Computed values

TASK predicts that monoclinic Hf$_{2}$Mg$_{3}$N$_{6}$Zr in C2/m has a theoretical band gap of 2.00 eV.

PBEsol gives the (100) surface of Sr6InAl in I4/mmm (5.7 Å film) a theoretical band gap of 0.00 eV.

HSE06 gives the (110) surface of ZrCu2Zn in Fm-3m (10.8 Å film) a theoretical band gap of 0.00 eV.

HSEsol+SOC gives tetragonal InNb$_{5}$(110) in P4/mmm (d$_{slab}$ = 9.6 Å) a theoretical band gap of 0.00 eV.